DFT results

compound & system & observed & theory & E$_{vac}$ − E$_{CBM}$ [eV] \\
\hline
β-GaSe & two-dimensional (2D) nanosheet, thickness of 2 layers & GaSe (phase not stated): electron affinity 3.35 eV & PBE+D3(BJ) & 3.94 \\